First-principles data

HSE06+D3(BJ) predicts that a 2D slab of Hf2TaSe6 in C2/m (2 layers) has a calculated band gap of 0.0 eV.